DFT results

PET-OMAD-S (machine-learned potential) gives trigonal As4 Ti1 Zr3 (space group P3m1) a formation enthalpy of -1.16 eV/atom.
WC predicts that cubic Ba2 Ga1 Nb1 O6 (space group Fm3̄m) (remark: doubtful: it includes the strain energy of another functional's geometry) has a formation enthalpy of -2.77 eV/atom.
r²SCAN predicts that tetragonal Hf8 Si1 (space group I4/mmm) has a formation enthalpy of -0.09 eV/atom.
RPA@r2SCAN gives trigonal C2 In2 Ta1 Ti3 (space group P3m1) a formation enthalpy of -0.68 eV/atom.